Simulation summary

Formula, Space group, Functional, Bulk modulus [GPa]
tetragonal Fe4Al2C, I41/amd, r2SCAN, 156
orthorhombic LaAu2, Imma, PBEsol, 90
Bi3Al5O12, Ia-3d, r2SCAN, 174
Rb2NiO2, I4/mmm, r²SCAN+rVV10, 32
orthorhombic barium nickel fluoride, Cmc21, r²SCAN+U, 63
ScTaC, Pmmn, r²SCAN+rVV10, 140
YCuIn, P-62m, r2SCAN, 83
Sn2SbTe4, C2/m, r²SCAN+rVV10, 36
Sc4Te3, Cmmm, r2SCAN, 58
ScIrGe, Pnma, r2SCAN, 166
monoclinic Ag2CdSnTe3S, Cm, r²SCAN+rVV10, 46
V4CrRu, Cmmm, r2SCAN, 238
ZrTe, P-6m2, PBEsol, 106
Ca3Ni2Ge7, Cmmm, r2SCAN, 77
Mg2VO3, P-3m1, r2SCAN, 174
Zr2CoNi6, C2/m, r2SCAN, 188